PBEsol gives a single W atom adsorbed on Rh(111) a distance to the nearest Rh atom (at the easiest hop's saddle) of 2.23 Å, a height above the clean surface's outermost atom (at the easiest hop's saddle) of 1.63 Å, a Bader charge (at the easiest hop's saddle) of 0.72 e and a magnitude of its Hirshfeld spin moment (at the easiest hop's saddle) of 0.00 μB.